α-MoB2, S(B) center, 1 in 16 | r2SCAN meta-GGA (remark: doubtful) | unit-cell parameter c: 3.755 Å | average bond length at the dopant site (3 nearest neighbors): 2.230 Å